{"formula": "magnesium hexafluorostannate", "sg": "Fm-3m, no. 225", "xc": "DFT-PBEsol", "theoretical direct band gap [eV]": 5.01}